DFT results

Compound & Space group & Case & Theory & Remark & Result \\
\hline
adsorbed PH2 on Ni/Si-terminated NiSi(111) & - & - & rev-vdW-DF2 & this method missed its lab check & formation energy with PH3(g) and H2(g) as reference states -1.07 eV \\
pre-reaction adduct in the vapor-phase ligand substitution InCl3 + SiH3N(CH3)2 → In(N(CH3)2)Cl2 + SiH3Cl & - & multiplicity: singlet & ωB97M-V//ωB97X-D3(BJ) & not checked against measurements & enthalpy change from the free reactants at 298 K -124.8 kJ/mol \\
tetragonal (P42/nmc) HfO2 doped with 6.25 at.% Si (cation basis) & - & lattice-matched to the polar phase's (111) plane under 0% biaxial strain, own minimum-energy orientation, cation disorder from a single Hf30Si2O64 SQS & r2SCAN+rVV10 & not checked against measurements; the tetragonal cell is distorted, and is tetragonal only on average & average high-frequency dielectric constant ε_∞ 4.63 \\
silicon nitride (Si3N4) & - & N primary knock-on atom (PKA), β-Si3N4, 182-atom supercell, T = 0 K, single 20.6 eV recoil event, site not on a 3-fold axis, coordinated by 3 Si, initial velocity ≈3° from [0001] and 34° from the vector to a bonded atom, N lying 2.9 Å along and 0.1 Å off the recoil line & PBEsol on r2SCAN geometries & not checked against measurements & highest potential energy of any trajectory frame, referenced to the ideal crystal 15.54 eV \\
6-layer WS2 slab with the stacking sequence AbA BcB CaC AbA BcB CaC & - & stacking notation starts at the bottom, capitals mark anions & optB86b-vdW & not checked against measurements & interlayer distance between the facing atomic planes of layers 1 and 2 from the bottom 3.067 Å; interlayer distance between the facing atomic planes of layers 2 and 3 from the bottom 3.065 Å; interlayer distance between the facing atomic planes of layers 3 and 4 from the bottom 3.065 Å; interlayer distance between the facing atomic planes of layers 4 and 5 from the bottom 3.065 Å; interlayer distance between the facing atomic planes of layers 5 and 6 from the bottom 3.067 Å \\
SiSiSi/Ir(111) & - & - & optB88-vdW//rev-vdW-DF2 & the same calculation in rev-vdW-DF2 missed its lab check; an adsorbate's atoms are at most weakly bonded to each other; some starts fell apart, so it may be short-lived & formation energy with SiH4(g) and H2(g) as reference states -4.11 eV \\
tetragonal Hf0.5Zr0.5O2:Y,P (P42/nmc, 9.38% Y and 9.38% P relative to all cations) & - & zero stress, one Hf13Zr13Y3P3O64 special quasirandom structure (SQS) & r2SCAN+rVV10 & this method missed its lab check; a more distorted form of the stress-free monoclinic phase is lower; the tetragonal cell is distorted, and is tetragonal only on average & energy referenced to the monoclinic P2_1/c phase -144.4 meV per formula unit \\
diamond cubic Si & Fd-3m & Te on Si's site next to interstitial H, charge +1, C3v symmetry, local vibrational mode: the highest of 2, mainly a stretch of Si-H & RPBE at r2SCAN's lattice & - & harmonic mode frequency ω (64-site supercell, Brillouin zone sampled at one point) 1814 cm-1 \\